monoclinic Ge2 N6 Si1 Zn3 (space group C2/m) / DFT (PBEsol) / polycrystalline transverse sound velocity: 3.976 km/s / Debye temperature (elastic): 630.5 K
rhombohedral Li1 Na1 Nb2 O6 (space group R3), Ta replacing Nb (site 1 of 2), site fraction 1/8 / DFT (PBE) / a-axis lattice constant: 5.392 Å / lattice parameter c: 13.98 Å / average distance from the impurity site to the 3 nearest atoms: 1.917 Å / volumetric strain based on volume per atom: -0.174 %
(010) orthorhombic Ni1 Pt1 Si2 surface (space group Pmc2$_1$), d$_{slab}$ = 22.9 Å / DFT (LDA) / vacuum work function: 4.97 eV
monoclinic Al3 As3 Ga1 In1 P2 (space group Cm) / RPBE+D3 (remark: doubtful: it includes the strain energy of another functional's geometry) / mixing enthalpy with respect to Cm Ga$_2$Al$_3$P$_2$As$_3$ and Cm In$_2$Al$_3$P$_2$As$_3$: -0.608 meV per atom
SiGe (space group Imm2), (010) surface, 17.8 Å film, hydrogen-capped / DFT (PBEsol) / calculated VBM–CBM gap: 0.76 eV [observed: Si0.5Ge0.5 (alloy, amorphous): optical gap = 1.43 eV (film, hydrogenated a-Si,Ge:H, about 50 at.% Ge, magnetron sputtered, Tauc plot)]
rhombohedral Br3 Cs1 Sn1 (space group R$\bar{3}$m) / hybrid DFT (HSE06) / calculated VBM–CBM gap: 0.66 eV
trigonal Mo2 S7 Se1 Sn2 (space group P3m1), Re replacing Mo (site 1 of 2), dopant: Re, 25% / PBE+D3(BJ) / density of states N(E) averaged over approximately E$_F$ ± 0.4 eV: 0.248 states/eV per atom
O1 Sn1, two-dimensional (2D) nanosheet / hybrid DFT (HSE06) (remark: doubtful: the cells may differ in a second way, such as a distortion that only some of them made, so their differences needn't come from the stated change) / calculated VBM–CBM gap: 3.71 eV
InBi2GaO6 (space group R3) / rSCAN (remark: doubtful: it includes the strain energy of another functional's geometry) / E$_f$: -1.62 eV per atom
trigonal Ga4 S2 Se1 Te1 (space group P3m1), Sb replacing Te, site fraction 1/4 / PBE+rVV10L (remark: doubtful: the moment doesn't fit the electron count, so bands are partly filled on this k-mesh) / net spin magnetisation per cell: 0.549 Bohr magnetons / maximum spin magnetic moment on a single atom: 0.102 Bohr magnetons
monoclinic Al2 As2 Ga1 P1 (space group Cm), Te replacing P, site fraction 1/6 / DFT (r2SCAN) / a-axis lattice constant: 13.25 Å / unit-cell edge length b: 3.985 Å / lattice parameter c: 5.622 Å / average distance from the impurity site to the 4 nearest atoms: 2.675 Å / volumetric strain based on volume per atom: 1.809 %
Co1 Ge1 Ni1 Si3, (11$\bar{2}$0)-oriented film, approximately 8 Å thick / DFT (PBEsol) / vacuum work function: 4.94 eV
(110) tetragonal Hf1 O4 Ti1 surface (space group I4$_1$md), d$_{slab}$ = 9.4 Å / DFT (PBEsol) / E$_{vac}$ − E$_{CBM}$: 4.64 eV
TaWMo2 (space group Cmm2), (010) surface, 6.8 Å film / DFT (r2SCAN) / vacuum work function: 4.77 eV
(010) monoclinic Pb5 Se6 Sn1 surface (space group C2/m), d$_{slab}$ = 19.3 Å / PET-OMAD-S (machine-learned potential) / surface formation energy: 0.42 J m⁻²
Ir, (111)-oriented film, ~11 Å thick, outermost Ir replaced by Pd / DFT (PBEsol) / average nearest-neighbour interatomic distance: 2.683 Å / out-of-plane distance between the outermost atoms: 8.826 Å / distance from a substituted site to the nearest host atom in the film: 2.742 Å
2H-SnS2 (space group P-3m1) / PET-MAD-S 1.6+D3(BJ) (machine-learned potential) / E$_f$: -0.60 eV per atom [observed: formation enthalpy = -40 kcal/mol (berndtite)]
(11$\bar{2}$0) anti-CdCl2-type Cs$_2$O surface, d$_{slab}$ = 6.2 Å / SCAN / ionisation energy: 2.33 eV
trigonal Hf1 S6 Zr2 (space group P$\bar{3}$m1) / DFT (PBE) / calculated VBM–CBM gap: 0.00 eV
(11$\bar{2}$0) trigonal N1 Nb1 Ta1 surface (space group P3m1), d$_{slab}$ = 4.6 Å / DFT (r2SCAN) / density of states N(E) averaged over approximately E$_F$ ± 0.2 eV: 0.659 states/eV per atom
(0001) omega-phase Zr surface, d$_{slab}$ = 5.2 Å / DFT (r2SCAN) / density of states N(E) averaged over approximately E$_F$ ± 0.2 eV: 1.331 states/eV per atom
trigonal Ge3 Si5 (space group P3m1) / DFT (PBEsol) / calculated width of the largest electronic gap close to E$_F$: 0.274 eV / calculated E$_{gap}$ (HOMO-LUMO): 0.274 eV
cubic O3 S1 Yb4 (space group Pm$\bar{3}$m) / DFT (PBE) / max. Γ phonon freq. (computed cell): 380.4 cm-1 / hole effective mass m$_h$* harmonically averaged over directions: 0.522 m_0
cubic C3 Ge1 Si4 (space group P$\bar{4}$3m), Ga replacing Si, site fraction 1/32 / DFT (r2SCAN) / density of states N(E) averaged over approximately E$_F$ ± 0.4 eV: 0.124 states/eV per atom